Rb₃KSr₂Pb₂ [Pm] by DFT (r2SCAN) -> mass density 3.401 g cm⁻³, average nearest-neighbor distance 3.515 angstrom, unit-cell edge length a 7.417 angstrom, unit cell dimension b 8.010 angstrom, lattice constant c 7.476 angstrom, lattice parameter β (conventional cell) 103.3 deg